NiMnSe2 in P-3m1, #164 by r2SCAN => energy of the lowest non-ferromagnetic order relative to the ferromagnetic state 109 meV per magnetic atom